{"formula": "Ru(0001), with a quarter layer of O in hcp hollows (2×2)", "case": "C atom (bonded to 3 H and Al; one of 2 alike) of intact adsorbed AlMe2Cl, coverage 0.99 per nm²", "xc": "PBEsol ΔSCF on r2SCAN+rVV10 geometries", "remark": "its lab check passed, but had no case like this", "C 1s binding energy (referenced to the Fermi level, calibrated to one measured line) [eV]": 282.83}
{"formula": "H-terminated Si(100)-(2×1) (one H per dimer atom)", "case": "C atom (in C3H6O2; bonded to 2 O and C, and to Si of the surface) of reacted EtCOOH (inserted into a surface Si-Si bond), surface coverage 0.85 nm⁻²", "xc": "r2SCAN ΔSCF on r2SCAN+rVV10 geometries", "remark": "other products may be lower", "binding energy Eb of the carbon 1s level with respect to the vacuum level of the surface without adsorbates (calibrated to one measured line) [eV]": 291.83}
{"formula": "α-cristobalite SiO2(101) with 4.9 single silanols per nm²", "case": "C atom (in C4H11NSi; bonded to 3 H and N; one of 2 alike) of the adsorbed product of the step O-SiMe2(NMe2)* + H → O-SiMe(NMe2)(CH2)* + H2 (earlier: SiMe2(NMe2)2 binds at O-H and loses NMe2 as HNMe2), coverage 0.61 per nm²", "xc": "HSE06 ΔSCF on r2SCAN+rVV10 geometries", "remark": "its lab check passed, but had no case like this; the product may have lower forms", "binding energy Eb of the carbon 1s level with respect to the vacuum level of the surface without adsorbates (calibrated to one measured line) [eV]": 291.23}
{"formula": "(1̄11)-oriented monoclinic HfO₂ after surface hydroxylation (2.3 × 10¹⁴ terminal and 2.3 × 10¹⁴ bridging OH groups/cm²)", "case": "C atom (bonded to 3 H and C) of intact adsorbed BuPO3H2, surface coverage 0.76 nm⁻²", "xc": "PBEsol ΔSCF on r2SCAN+rVV10 geometries", "remark": "its lab check passed, but had no case like this; at best metastable, as a reacted form is lower", "binding energy Eb of the carbon 1s level with respect to the vacuum level of the surface without adsorbates (calibrated to one measured line) [eV]": 289.65}
{"formula": "bare Mo(110)", "case": "C atom (bonded to 2 F and C, and to 2 Mo of the surface) of intact adsorbed hexafluorobutadiene, coverage 0.89 per nm²", "xc": "r2SCAN ΔSCF on r2SCAN+rVV10 geometries", "remark": "its lab check passed, but had no case like this; at best metastable, as a reacted form is lower", "C 1s binding energy (referenced to the Fermi level, calibrated to one measured line) [eV]": 287.83}